First-principles data

1. rhombohedral bismuth(III) telluride, interstitial Cl: r2SCAN+rVV10 net atomic charge of Cl from Bader analysis, defect charge state +1 -0.64 e, net atomic charge of Cl from Bader analysis, defect charge state -1 -0.71 e
2. monoclinic IGZO (InGaZnO₄) [P2/m, monoclinic], oxygen–zinc divacancy (V_O–V_Zn), cation-ordered cell, O site with 2 Ga + 2 Zn neighbours and average bond length 1.99 Å, M = 1 μB at charge +1, M = 0 μB at charge 0: HISS (remark: one charge is never the lowest (negative U); such barriers missed their lab check, and real ones can be far lower) height of the crossing point above the initial-state minimum in the configuration coordinate diagram, electron capture at q = +1 0.48 eV, Eb (Marcus), electron capture, q = +1 0.59 eV, Eb,p (classical, CC diagram, q = 0 before capture) 0.00 eV, hole capture barrier from Marcus theory (initial charge state 0) 0.00 eV
3. conversion of surface-bound cyclo[C(CC)CCC(CH)CHCH] to cyclo[C(C)CCC(CC)CHCH] by O adatoms, with OH* as co-product, on Ru(10-15): optB88-vdW//rev-vdW-DF2 (remark: not checked against measurements) energy change of the surface reaction, each species adsorbed on its own 0.59 eV
4. gaseous Fe(CO)(NO), name: carbonyl(nitrosyl)iron: B2GP-PLYP-D3(BJ)//ωB97X-D3(BJ) (remark: not checked against measurements; an electronic state is unsure) IP_vert 7.47 eV
5. Si2N2O [Cmc21], C on N's site, charge -1, C1 symmetry: PBEsol at r2SCAN's lattice interatomic distance d_C–Si from the defect C, averaged over 3 adjacent Si atoms 1.745 Å
6. CHC(C)O/Cu(111) adsorption system: RPBE//rev-vdW-DF2 (remark: the same calculation in rev-vdW-DF2 missed its lab check) formation energy relative to CH₄(g), H₂O(g) and H₂(g) 8.04 eV
7. a-SiO₂, reaction Si-O + HF → Si-F + H-O of one molecule with one Si-O bond, local geometry of one site selected for a low transition state: Si–O 1.62 Å, Si–O–Si 128°, 4 O nearest neighbours at the attacked Si, 2 Si at the leaving O: r2SCAN on r2SCAN+rVV10 geometries (remark: not checked against measurements; a learned potential made the glass) E(pre-reaction complex) − E(empty glass) − E(free molecule) -0.30 eV
8. an O vacancy near the interface of amorphous ZrO2 on amorphous Al2O3, 1.8 Å into the amorphous ZrO2 from interface 1, total charge +1, reaction: H in the O vacancy → the vacancy + H on a nearby anion: HISS (remark: one path at one site in one model; an end point may not be fully relaxed; the path dips below its start; not checked against measurements) barrier for the forward reaction 3.38 eV
9. orthorhombic nickel monosilicide (NiSi) [Pnma, orthorhombic], substitutional Fe on the Ni site: optB86b-vdW on r2SCAN geometries (remark: not checked against measurements) E_sol(Fe), μ_Fe = E_bulk(Fe), μ_Ni = E_bulk(Ni) 0.02 eV
10. Cl-for-Al substitution at the Σ5 (310)[001] symmetric tilt grain boundary in RhAl of CsCl type, solute at the Al site with the most free volume, 1 atom per 0.84 nm²: r2SCAN meta-GGA (remark: not checked against measurements) impurity segregation energy with respect to a substitutional lattice site in bulk RhAl (negative if bound) -1.90 eV
11. non-crystalline In–Ga–Zn oxide with [In]:[Ga]:[Zn] = 2:1:1, In atom (neighbours O at 2.02, 2.08, 2.12, 2.13 and 2.15 Å; nearest metal In at 3.12 Å), non-defective cell, melt-quench realization 7: r2SCAN ΔSCF (remark: not checked against measurements; a learned potential made the glass) In 3d core-level binding energy shift relative to the In average in the defect-free film -0.12 eV
12. gaseous CoCp(CO)(N2), name: carbonyl(cyclopentadienyl)(dinitrogen)cobalt: binary-encounter-Bethe (BEB) theory on Hartree-Fock orbitals with an ωB97M-V threshold (remark: not checked against measurements; its ionization threshold is unsure; Hartree-Fock's electronic state may differ from DFT's; a ground state's spin is unsure) electron-impact ionisation rate coefficient for Maxwellian electrons at kT = 2 eV 8.9e-16 m³/s, electron-impact ionisation rate coefficient for Maxwellian electrons at kT = 3 eV 4.7e-15 m³/s, electron-impact ionisation rate coefficient for Maxwellian electrons at kT = 5 eV 2.4e-14 m³/s, electron-impact ionisation rate coefficient for Maxwellian electrons at kT = 10 eV 1.2e-13 m³/s
13. hexagonal GeNb₃S₆ [P6₃/mcm, hexagonal], DFT-r2SCAN optimised crystal structure: LAK Sharvin conductance per unit area through the (0001) plane 0.0655 ×10¹⁵ S/m², Sharvin conductance per unit area through the (10-10) plane 0.266 ×10¹⁵ S/m², Sharvin conductance per unit area through the (11-20) plane 0.266 ×10¹⁵ S/m², Sharvin conductance per unit area through the (10-11) plane 0.250 ×10¹⁵ S/m²
14. electron-induced dipolar dissociation of gaseous C₂F₅CN into F⁻ and CF₃CFCN⁺, parent molecule: pentafluoropropionitrile: PBE0-D3(BJ)//ωB97X-D3(BJ) (remark: not checked against measurements) thermodynamic energy threshold E_thr at 0 K 11.41 eV
15. ZrSiO4 [I41/amd], P on Zr's site: DD-RSH-CAM nearest-neighbour P–O distance, charge state +1 1.59 Å, off-centre displacement of the P atom at charge +1 0.91 Å, nearest-neighbour P–O distance, charge state -1 1.67 Å, off-centre displacement of the P atom at charge -1 0.67 Å, nearest-neighbour P–O distance, charge state -2 1.74 Å, off-centre displacement of the P atom at charge -2 0.49 Å
16. SiH₃SiH* dissociation to SiH₃* + SiH* over the Ru/Si-terminated CsCl-type RuSi(110) slab: r2SCAN+rVV10//rev-vdW-DF2 (remark: the same calculation in rev-vdW-DF2 missed its lab check; a bond is so stretched that an adsorbate may be little more than its pieces) activation barrier relative to the adsorbed reactant 0.68 eV